With HSE06 hybrid DFT, we obtain for cubic trivanadium silicide (-3% strain along [110], no Poisson relaxation) a lowest ω$_{opt}$(Γ) (< 0 if imaginary) of -80.21 cm-1.

Calculations on Ba$_2$AuAs [Fm$\bar{3}$m, #225] with HSE06 hybrid DFT yield a calculated direct gap E$_g$,dir of 1.256 eV.

Calculations on LaTi$_2$TaO$_8$ [I$\bar{4}$m2, #119] with DFT (PBEsol) yield a lowest ω$_{opt}$(Γ) (< 0 if imaginary) of 88.29 cm-1, a mean high-frequency relative permittivity of 5.301, a lattice thermal conductivity at 300 K, averaged over x, y and z of 3.262 W/(m K), a c-axis κ$_{lat}$ at 300 K of 3.476 W/(m K), a direction-averaged lattice contribution to the thermal conductivity at 300 K with every element isotopically pure of 3.263 W/(m K) and a polarization-averaged long-wavelength refractive index of 2.302.

With r2SCAN meta-GGA, we obtain for BaSrMgAs2 [Cmc21] (at 1.5 GPa) (remark: without LO-TO splitting) an ω$_{max}$(Γ) of 281 cm-1.

With r2SCAN meta-GGA, we obtain for stannite-type copper cadmium tin sulphide (+1.2% strain applied along the [001] axis) (remark: without LO-TO splitting) an ω$_{max}$(Γ) of 344 cm-1.

Calculations on CV$_2$ [P$\bar{3}$m1, #164] (+5.4% [0001]/[1$\bar{1}$00] shear strain) with r2SCAN meta-GGA yield a mean NN distance of 2.009 angstrom, a shortest C–neighbor distance in the first coordination shell of 2.009 angstrom and a longest C–neighbour distance in the first coordination sphere of 2.022 angstrom.

With r2SCAN meta-GGA, we obtain for Pd2AuIn [P4/mmm] an elastic tensor component C$_{13}$ of 130.3 GPa, an elastic tensor component C$_{33}$ of 206.0 GPa, an elastic tensor component C$_{44}$ of 75.41 GPa, a Poisson's ratio ν$_H$ in the Hill approximation of 0.336, an aggregate compressional wave velocity V$_P$ of 4.188 km s⁻¹ and a polycrystalline transverse sound velocity of 2.083 km s⁻¹.

Calculations on Sb2Te2Se [Immm] with DFT (PBEsol) yield an E$_f$ of -0.10 eV atom⁻¹.

With HSE06 hybrid DFT, we obtain for Mg$_6$Pd$_2$Ga [P$\bar{3}$m1, #164] a mean density of states in a window of roughly ±0.2 eV centred on E$_F$ of 0.247 states/eV per atom.

With DFT (PBEsol), we obtain for VNiSb [F-43m] (at 2.5 GPa) (remark: without LO-TO splitting) an ω$_{max}$(Γ) of 238 cm-1.

Calculations on TiCoS$_2$ [P$\bar{3}$1m, #162] with WC (remark: doubtful: it includes the strain energy of another functional's geometry) yield an E$_f$ of -0.87 eV atom⁻¹.

With BEEF-vdW, we obtain for HfTi$_2$AlB [P4/mmm, #123] a bulk modulus of 130 GPa.

With r2SCAN meta-GGA, we obtain for RbNaLi2S2 [P4mm] an E$_f$ of -1.38 eV atom⁻¹.

With r2SCAN meta-GGA, we obtain for Rb2TlI3 [Immm] (+0.75% biaxial strain in the (001) plane) a strain energy per atom of 0.358 meV per atom and a direction-averaged in-plane stress σ$_{ip}$ (positive for tension) of 0.154 GPa.

With DFT (PBEsol), we obtain for RhZn$_2$Ga [P4/mmm, #123] a bulk resistivity at room temperature of 22.4 μΩ·cm.

With DFT-LDA, we obtain for KHBr$_2$ [R$\bar{3}$m, #166] an electron band mass of 0.42 m₀.

Calculations on BaMg$_5$P$_4$ [P$\bar{3}$m1, #164] (+0.75% strain applied along the [1$\bar{1}$00] axis) with r2SCAN meta-GGA yield a cell length a of 4.275 angstrom, a lattice constant c of 14.14 angstrom, a ρ of 2.856 g/cm³, a mean NN distance of 2.673 angstrom, a shortest P–neighbor distance in the first coordination shell of 2.574 angstrom and a longest P–neighbour distance in the first coordination sphere of 2.933 angstrom.

Calculations on CsRbHBr [R3m] with AFQMC yield a cohesive energy of the solid of 2.436 eV atom⁻¹.

With r2SCAN meta-GGA, we obtain for hexagonal MnPtGa [P6$_3$/mmc, #194] an E$_f$ of -0.66 eV atom⁻¹.

With r2SCAN meta-GGA, we obtain for Ru4Zn2GaGe [P4/mmm] a volume per atom of 13.4 Å3/atom.

With r2SCAN meta-GGA, we obtain for BaMgSbH [P3m1] a cell length a of 4.760 angstrom, a lattice constant c of 5.261 angstrom, a ρ of 4.575 g/cm³, a mean NN distance of 2.347 angstrom and a mean nearest-neighbour (NN) distance of antimony for a coordination number of 3 of 2.798 angstrom.

Calculations on Al$_3$NPAs [P3m1, #156] (-1% strain applied along the [1$\bar{1}$00] axis) with CAM-B3LYP yield a calculated direct gap E$_g$,dir of 2.889 eV, a strain energy per atom of 0.899 meV per atom and an applied uniaxial stress (σ > 0 for tension) of -1.563 GPa.

With r2SCAN meta-GGA, we obtain for C11b HfPd$_2$ a volume per atom of 16.8 Å3/atom.

Calculations on SrMgGe [Pnma, #62] (in the SrMgSi lattice) with N12 yield a calculated band gap of 0.00 eV.